We ran r2SCAN on an In atom (with a share of the trapped electrons; neighbours O at 2.10, 2.13, 2.26 and 2.47 Å; nearest metal In at 2.75 Å; 2.95 Å from the defect) at interstitial H (charge -1; as a hydroxyl; nearest metals Zn at 2.3 Å, Zn at 2.4 Å, In at 3.0 Å, Ga at 3.0 Å and In at 3.0 Å) in melt-quenched amorphous InGaZnO$_{4}$ (quench rate 270 K/ps) (remark: a learned potential made the glass; metals trap two of the electrons, and in HSE06 such forms are almost never as stable as charge +1) and found that its gain of s electrons in the atom's sphere (relative to the same atom without the defect) is 0.16. When an In atom (with a share of the trapped electrons; neighbours O at 2.13, 2.18, 2.21 and 2.23 Å; nearest metal In at 2.81 Å; 3.61 Å from the defect) at an O vacancy holding one H (charge -1; as H on metal; the missing O was bonded to 4 In; nearest metals In at 2.0 Å, In at 2.3 Å, In at 2.3 Å, In at 2.3 Å and In at 3.6 Å) in amorphous InGaO_x (In/Ga = 3/1) is calculated with r2SCAN (remark: a learned potential made the glass; it may ionize in a larger cell; metals trap two of the electrons, and in HSE06 such forms are almost never as stable as charge +1), the gain of s electrons in the atom's sphere (relative to the same atom without the defect) is 0.10. When an In atom (with a share of the trapped electrons; neighbours O at 2.14, 2.18, 2.25 and 2.38 Å; nearest metal In at 3.00 Å; 1.71 Å from the defect) at an O vacancy with one H 2.2 Å away (charge -1; as H on metal; the missing O was bonded to 2 In and 1 Zn; the metals nearest to the vacant site are Zn at 1.7 Å, In at 1.7 Å, In at 1.9 Å, Zn at 3.1 Å and Zn at 3.5 Å) in amorphous InZnO_x (In/Zn = 1/1) is calculated with r2SCAN (remark: a learned potential made the glass; it may ionize in a larger cell; metals trap two of the electrons, and in HSE06 such forms are almost never as stable as charge +1), the gain of s electrons in the atom's sphere (relative to the same atom without the defect) is 0.13. When an In atom (with a share of the trapped electrons; neighbours O at 2.10, 2.13, 2.25 and 2.35 Å; nearest metal Ga at 2.65 Å; 1.73 Å from the defect) at an O vacancy with one H 2.6 Å away (charge -1; as H on metal; the missing O was bonded to 1 In, 1 Ga and 2 Zn; the metals nearest to the vacant site are Ga at 1.6 Å, In at 1.7 Å, Zn at 2.2 Å, Zn at 2.3 Å and Zn at 3.6 Å) in amorphous In-Ga-Zn-O (In:Ga:Zn = 2:1:1) is calculated with r2SCAN (remark: a learned potential made the glass; metals trap two of the electrons, and in HSE06 such forms are almost never as stable as charge +1), the gain of s electrons in the atom's sphere (relative to the same atom without the defect) is 0.11. We ran r2SCAN on a Ga atom (with a share of the trapped electrons; neighbours O at 1.85, 1.97 and 2.01 Å; nearest metal Ga at 2.51 Å; 1.44 Å from the defect) at an O vacancy (charge 0; the missing O was bonded to 3 Ga; nearest metals Ga at 1.3 Å, Ga at 1.4 Å, Ga at 3.0 Å, Ga at 3.2 Å and Ga at 3.5 Å) in amorphous Ga-Zn oxide (Ga:Zn = 5:1) (remark: a learned potential made the glass; includes a lasting rearrangement of the glass) and found that its gain of s electrons in the atom's sphere (relative to the same atom without the defect) is 0.09. We ran r2SCAN on a Ga atom (with a share of the trapped electrons; neighbours O at 1.85, 1.87 and 1.92 Å; nearest metal In at 2.68 Å; 1.71 Å from the defect) at an O vacancy (charge 0; the missing O was bonded to 2 In and 2 Ga; nearest metals In at 1.7 Å, Ga at 1.7 Å, In at 2.1 Å, Ga at 2.9 Å and Ga at 3.6 Å) in amorphous InGaO_x (In/Ga = 2/1) (remark: a learned potential made the glass; includes a lasting rearrangement of the glass) and found that its gain of s electrons in the atom's sphere (relative to the same atom without the defect) is 0.06. When an In atom (with a share of the trapped electrons; neighbours O at 2.06, 2.20, 2.27 and 2.40 Å; nearest metal Zn at 2.57 Å; 1.93 Å from the defect) at an O vacancy (charge 0; the missing O was bonded to 2 In and 2 Zn; nearest metals Zn at 1.5 Å, In at 1.9 Å, In at 2.3 Å, Zn at 2.3 Å and Zn at 3.5 Å) in amorphous In-Ga-Zn oxide (In:Ga:Zn = 3:1:1) is calculated with r2SCAN (remark: a learned potential made the glass; it may ionize in a larger cell), the gain of s electrons in the atom's sphere (relative to the same atom without the defect) is 0.14. We ran r2SCAN on a Zn atom (with a share of the trapped electrons; neighbours O at 1.94, 2.04 and 2.08 Å; nearest metal Zn at 2.40 Å; 4.01 Å from the defect) at interstitial H (charge -1; as a hydroxyl; nearest metals Zn at 2.3 Å, Zn at 2.3 Å, Ga at 2.4 Å, Zn at 2.4 Å and Zn at 2.6 Å) in amorphous Ga-Zn oxide (Ga:Zn = 1:5) (remark: a learned potential made the glass; it may ionize in a larger cell; metals trap two of the electrons, and in HSE06 such forms are almost never as stable as charge +1) and found that its gain of s electrons in the atom's sphere (relative to the same atom without the defect) is 0.07.